Calculated properties

rhombohedral MgZnO₂ [R3̄m], biaxial ε_∥ = -4.5%, (0001) plane by GGA-PBEsol => energy relative to the unstrained cell 48.44 meV/atom, mean in-plane stress, positive in tension -19.03 GPa